Simulation summary

Within DFT-r2SCAN, CaSc₂Si₂ in I4/mmm is found to have a net magnetic moment μ of 0.00 Bohr magnetons per atom.